Simulation summary

- Ti$_2$Ta$_2$C$_3$ (C2/m, No. 12): DFT-r2SCAN ΔH$_f$ -0.88 eV atom⁻¹
- Bi$_2$ScSe$_4$Cl (C2/m, No. 12): r2SCAN+rVV10 ΔH$_f$ -1.05 eV atom⁻¹
- TlCr$_2$Te$_4$ (R-3m, No. 166): r2SCAN+rVV10 ρ 7.16 g/cm³, ΔE vs. competing phases 12 meV/atom, crystal binding energy relative to isolated atoms 3.24 eV atom⁻¹, DOS at the Fermi level 0.30 per eV per atom
- Y3Bi2Te (Immm): DFT-r2SCAN unscreened plasma frequency ω$_p$ from the r²SCAN functional 3.76 eV, r2SCAN square-wire resistivity ρ (w = 8 nm, T = 300 K) 38.9 μΩ-cm, phonon contribution to the resistivity at 77 K (Ziman formula, r2SCAN meta-GGA) 4.35 μΩ-cm, Drude relaxation time at 300 K (r2SCAN) 14.6 fs, phonon-limited (1/ρ)(dρ/dT) at T = 300 K from r2SCAN 0.350 % per K, ratio of the largest to the smallest principal resistivity calculated with r2SCAN 1.07
- Bi2O2(TeO3) (Aem2): PBE0, of the electrons alone, at long wavelengths birefringence 0.069, index of refraction (n) 2.137 [expt.: refractive index = 2.36 (smirnite, at 589 nm, middle principal value)]
- Y$_4$InTe$_3$ (Cmmm, No. 65): r2SCAN+rVV10 ρ 6.03 g/cm³, ΔE vs. competing phases 19 meV/atom, crystal binding energy relative to isolated atoms 4.79 eV atom⁻¹, DOS at the Fermi level 0.39 per eV per atom
- Ni$_5$GaS (P4/mmm, No. 123): DFT-r2SCAN unscreened plasma frequency ω$_p$ from the r²SCAN functional 2.89 eV, r2SCAN square-wire resistivity ρ (w = 8 nm, T = 300 K) 47.1 μΩ-cm, phonon contribution to the resistivity at 77 K (Ziman formula, r2SCAN meta-GGA) 4.07 μΩ-cm, Drude relaxation time at 300 K (r2SCAN) 18.1 fs, phonon-limited temperature coefficient of resistivity α (300 K) 0.380 % per K, ratio of the largest to the smallest principal resistivity calculated with r2SCAN 1.02
- Ni$_6$GaAs (P4/mmm, No. 123), (112)-oriented surface: DFT-r2SCAN work function Φ 4.83 eV